Computed values

Ca1 P2 Pd4 Sn1 (space group P4/mmm, no. 123); r2SCAN meta-GGA; hyperbolic window width 0.00 eV; average interband ε₂ between 800 and 2500 nm 24
Cl5 Hg2 Pa1 (space group I4/mmm, no. 139); HSE06 hybrid DFT; calculated energy gap 0.00 eV